* V-Rh compound VRh₇ (Fm-3m, #225): PET-OMat-S (machine-learned potential) formation energy per atom -0.18 eV/atom